First-principles data

P-type conduction in Ca₅SeS₄ (space group C2/m, No. 12) was studied in r2SCAN + SOC, where its thermoelectric power at 600 K and a carrier density of 1e+18 cm⁻³ equals 604 μV/K, its thermoelectric power at 600 K and a carrier density of 1e+19 cm⁻³ equals 408 μV/K, its thermoelectric power at 600 K and a carrier density of 1e+20 cm⁻³ equals 225 μV/K and its thermoelectric power at 600 K and a carrier density of 1e+21 cm⁻³ equals 93 μV/K.

Free carriers (electrons) in Ga₂TeSe₂ (space group Cc, No. 9) was studied in HSE06 + SOC, where its thermoelectric power at 600 K and a carrier density of 1e+18 cm⁻³ equals -510 μV/K, its thermoelectric power at 600 K and a carrier density of 1e+19 cm⁻³ equals -321 μV/K, its thermoelectric power at 600 K and a carrier density of 1e+20 cm⁻³ equals -174 μV/K and its thermoelectric power at 600 K and a carrier density of 1e+21 cm⁻³ equals -102 μV/K.

Within r2SCAN + SOC, p-type conduction in Cs₂LiY(BH₄)₆ (space group Fm3̄, No. 202) is found to have a thermoelectric power at 600 K and a carrier density of 1e+18 cm⁻³ of 773 μV/K, a thermoelectric power at 600 K and a carrier density of 1e+19 cm⁻³ of 574 μV/K, a thermoelectric power at 600 K and a carrier density of 1e+20 cm⁻³ of 377 μV/K and a thermoelectric power at 600 K and a carrier density of 1e+21 cm⁻³ of 189 μV/K.

P-type conduction in CdZnTe₂ (space group P3m1, No. 156) was studied in HSE06 + SOC, where its thermoelectric power at 600 K and a carrier density of 1e+18 cm⁻³ equals 500 μV/K, its thermoelectric power at 600 K and a carrier density of 1e+19 cm⁻³ equals 309 μV/K, its thermoelectric power at 600 K and a carrier density of 1e+20 cm⁻³ equals 158 μV/K and its thermoelectric power at 600 K and a carrier density of 1e+21 cm⁻³ equals 54 μV/K.

Free carriers (electrons) in PbFCl-type calcium hydride chloride was studied in r2SCAN + SOC, where its thermoelectric power at 600 K and a carrier density of 1e+18 cm⁻³ equals -538 μV/K, its thermoelectric power at 600 K and a carrier density of 1e+19 cm⁻³ equals -342 μV/K, its thermoelectric power at 600 K and a carrier density of 1e+20 cm⁻³ equals -160 μV/K and its thermoelectric power at 600 K and a carrier density of 1e+21 cm⁻³ equals -47 μV/K.

Within r2SCAN + SOC, p-type conduction in orthorhombic tungsten trioxide (space group Pbcn, No. 60) is found to have a thermoelectric power at 600 K and a carrier density of 1e+18 cm⁻³ of 839 μV/K, a thermoelectric power at 600 K and a carrier density of 1e+19 cm⁻³ of 641 μV/K, a thermoelectric power at 600 K and a carrier density of 1e+20 cm⁻³ of 443 μV/K and a thermoelectric power at 600 K and a carrier density of 1e+21 cm⁻³ of 247 μV/K.

Within HSE06 + SOC, free carriers (electrons) in aluminum vanadate (AlVO₄) (space group C222₁, No. 20) is found to have a thermoelectric power at 600 K and a carrier density of 1e+18 cm⁻³ of -809 μV/K, a thermoelectric power at 600 K and a carrier density of 1e+19 cm⁻³ of -610 μV/K, a thermoelectric power at 600 K and a carrier density of 1e+20 cm⁻³ of -412 μV/K and a thermoelectric power at 600 K and a carrier density of 1e+21 cm⁻³ of -216 μV/K.

Within r2SCAN + SOC, free carriers (electrons) in Ba₂Ta₂O₇ (space group Cmcm, No. 63) is found to have a thermoelectric power at 600 K and a carrier density of 1e+18 cm⁻³ of -664 μV/K, a thermoelectric power at 600 K and a carrier density of 1e+19 cm⁻³ of -466 μV/K, a thermoelectric power at 600 K and a carrier density of 1e+20 cm⁻³ of -274 μV/K and a thermoelectric power at 600 K and a carrier density of 1e+21 cm⁻³ of -119 μV/K.

Free carriers (electrons) in SrSb₂F₁₂ (space group P1̄, No. 2) was studied in r2SCAN + SOC, where its thermoelectric power at 600 K and a carrier density of 1e+18 cm⁻³ equals -550 μV/K, its thermoelectric power at 600 K and a carrier density of 1e+19 cm⁻³ equals -353 μV/K, its thermoelectric power at 600 K and a carrier density of 1e+20 cm⁻³ equals -169 μV/K and its thermoelectric power at 600 K and a carrier density of 1e+21 cm⁻³ equals -43 μV/K.

Within HSE06 + SOC, p-type conduction in 2H-copper scandium oxide is found to have a thermoelectric power at 600 K and a carrier density of 1e+18 cm⁻³ of 852 μV/K, a thermoelectric power at 600 K and a carrier density of 1e+19 cm⁻³ of 654 μV/K, a thermoelectric power at 600 K and a carrier density of 1e+20 cm⁻³ of 455 μV/K and a thermoelectric power at 600 K and a carrier density of 1e+21 cm⁻³ of 256 μV/K.

Electrons in ZnIn3AsTe4 (space group P1) was studied in HSE06 + SOC, where its thermoelectric power at 600 K and a carrier density of 1e+18 cm⁻³ equals -304 μV/K, its thermoelectric power at 600 K and a carrier density of 1e+19 cm⁻³ equals -137 μV/K and its thermoelectric power at 600 K and a carrier density of 1e+20 cm⁻³ equals -97 μV/K.

Within HSE06 + SOC, free carriers (electrons) in K₂AgBi (space group Cmcm, No. 63) is found to have a thermoelectric power at 600 K and a carrier density of 1e+18 cm⁻³ of -379 μV/K, a thermoelectric power at 600 K and a carrier density of 1e+19 cm⁻³ of -196 μV/K and a thermoelectric power at 600 K and a carrier density of 1e+20 cm⁻³ of -99 μV/K.

Within HSE06 + SOC, free carriers (electrons) in tin disulfide (SnS₂) (space group R3̄m, No. 166) is found to have a thermoelectric power at 600 K and a carrier density of 1e+18 cm⁻³ of -627 μV/K, a thermoelectric power at 600 K and a carrier density of 1e+19 cm⁻³ of -429 μV/K, a thermoelectric power at 600 K and a carrier density of 1e+20 cm⁻³ of -233 μV/K and a thermoelectric power at 600 K and a carrier density of 1e+21 cm⁻³ of -66 μV/K.

Within r2SCAN + SOC, free carriers (electrons) in Sr₃MoO₆ (space group P2₁/c, No. 14) is found to have a thermoelectric power at 600 K and a carrier density of 1e+18 cm⁻³ of -695 μV/K, a thermoelectric power at 600 K and a carrier density of 1e+19 cm⁻³ of -497 μV/K, a thermoelectric power at 600 K and a carrier density of 1e+20 cm⁻³ of -305 μV/K and a thermoelectric power at 600 K and a carrier density of 1e+21 cm⁻³ of -138 μV/K.

Free carriers (electrons) in HgVO₃ (space group P1̄, No. 2) was studied in HSE06 + SOC, where its thermoelectric power at 600 K and a carrier density of 1e+18 cm⁻³ equals -707 μV/K, its thermoelectric power at 600 K and a carrier density of 1e+19 cm⁻³ equals -509 μV/K, its thermoelectric power at 600 K and a carrier density of 1e+20 cm⁻³ equals -314 μV/K and its thermoelectric power at 600 K and a carrier density of 1e+21 cm⁻³ equals -137 μV/K.

Within HSE06 + SOC, free carriers (electrons) in SrBiO₃ (space group P2₁/c, No. 14) is found to have a thermoelectric power at 600 K and a carrier density of 1e+18 cm⁻³ of -478 μV/K, a thermoelectric power at 600 K and a carrier density of 1e+19 cm⁻³ of -286 μV/K, a thermoelectric power at 600 K and a carrier density of 1e+20 cm⁻³ of -140 μV/K and a thermoelectric power at 600 K and a carrier density of 1e+21 cm⁻³ of -63 μV/K.

Within r2SCAN + SOC, free carriers (electrons) in swedenborgite (NaBe₄SbO₇) is found to have a thermoelectric power at 600 K and a carrier density of 1e+18 cm⁻³ of -575 μV/K, a thermoelectric power at 600 K and a carrier density of 1e+19 cm⁻³ of -380 μV/K, a thermoelectric power at 600 K and a carrier density of 1e+20 cm⁻³ of -202 μV/K and a thermoelectric power at 600 K and a carrier density of 1e+21 cm⁻³ of -66 μV/K.

Free carriers (electrons) in Ba₃PdAl₁₀O₂₀ (space group C2/m, No. 12) was studied in HSE06 + SOC (remark: The electrons are so heavy that they may hop rather than move in bands, which the calculation assumes), where its thermoelectric power at 600 K and a carrier density of 1e+18 cm⁻³ equals -753 μV/K, its thermoelectric power at 600 K and a carrier density of 1e+19 cm⁻³ equals -554 μV/K, its thermoelectric power at 600 K and a carrier density of 1e+20 cm⁻³ equals -355 μV/K and its thermoelectric power at 600 K and a carrier density of 1e+21 cm⁻³ equals -148 μV/K.

P-type conduction in BaAg₂GeSeS₃ (space group P1, No. 1) was studied in r2SCAN + SOC (remark: The undoped crystal's own electrons and holes change the coefficient by 10 μV/K or more up to 10¹⁸ per cm³ at 900 K, and the second set's often at heavier doping and lower temperature too. Those values hang on the gap, and on giving electrons and holes the same relaxation time. r2SCAN usually makes a gap too narrow. HSE06 gives these bands a gap of 1.46 eV), where its thermoelectric power at 600 K and a carrier density of 1e+18 cm⁻³ equals 488 μV/K, its thermoelectric power at 600 K and a carrier density of 1e+19 cm⁻³ equals 293 μV/K and its thermoelectric power at 600 K and a carrier density of 1e+20 cm⁻³ equals 122 μV/K.

Within HSE06 + SOC, free carriers (electrons) in BiScV₂O₈ (space group P3̄m1, No. 164) is found to have a thermoelectric power at 600 K and a carrier density of 1e+18 cm⁻³ of -698 μV/K, a thermoelectric power at 600 K and a carrier density of 1e+19 cm⁻³ of -499 μV/K, a thermoelectric power at 600 K and a carrier density of 1e+20 cm⁻³ of -302 μV/K and a thermoelectric power at 600 K and a carrier density of 1e+21 cm⁻³ of -109 μV/K.

Within r2SCAN + SOC, holes in HfBe5 (space group P6/mmm) (remark: The undoped crystal's own electrons and holes change the coefficient by 10 μV/K or more up to 10²¹ per cm³ at 300 K, up to 10²¹ at 600 K and up to 10²¹ at 900 K, and the second set's often at heavier doping and lower temperature too. Those values hang on the overlap, and on giving electrons and holes the same relaxation time. HSE06 gives these bands no gap) is found to have a thermoelectric power at 600 K and a carrier density of 1e+18 cm⁻³ of 16 μV/K, a thermoelectric power at 600 K and a carrier density of 1e+19 cm⁻³ of 16 μV/K, a thermoelectric power at 600 K and a carrier density of 1e+20 cm⁻³ of 16 μV/K and a thermoelectric power at 600 K and a carrier density of 1e+21 cm⁻³ of 17 μV/K.

Within r2SCAN + SOC, electrons in OsPS (space group P21/c) (remark: The undoped crystal's own electrons and holes change the coefficient by 10 μV/K or more up to 10¹⁹ per cm³ at 900 K, and the second set's often at heavier doping and lower temperature too. Those values hang on the gap, and on giving electrons and holes the same relaxation time. r2SCAN usually makes a gap too narrow. HSE06 gives these bands a gap of 1.56 eV) is found to have a thermoelectric power at 600 K and a carrier density of 1e+18 cm⁻³ of -665 μV/K, a thermoelectric power at 600 K and a carrier density of 1e+19 cm⁻³ of -468 μV/K, a thermoelectric power at 600 K and a carrier density of 1e+20 cm⁻³ of -278 μV/K and a thermoelectric power at 600 K and a carrier density of 1e+21 cm⁻³ of -127 μV/K.

Within r2SCAN + SOC, p-type conduction in BaSr(O₂)₂ (space group C2/m, No. 12) is found to have a thermoelectric power at 600 K and a carrier density of 1e+18 cm⁻³ of 820 μV/K, a thermoelectric power at 600 K and a carrier density of 1e+19 cm⁻³ of 622 μV/K, a thermoelectric power at 600 K and a carrier density of 1e+20 cm⁻³ of 424 μV/K and a thermoelectric power at 600 K and a carrier density of 1e+21 cm⁻³ of 237 μV/K.

Electrons in LiDyGe (space group P-62m) was studied in HSE06, where its thermoelectric power at 600 K and a carrier density of 1e+18 cm⁻³ equals -33 μV/K, its thermoelectric power at 600 K and a carrier density of 1e+19 cm⁻³ equals -37 μV/K, its thermoelectric power at 600 K and a carrier density of 1e+20 cm⁻³ equals -59 μV/K and its thermoelectric power at 600 K and a carrier density of 1e+21 cm⁻³ equals -23 μV/K.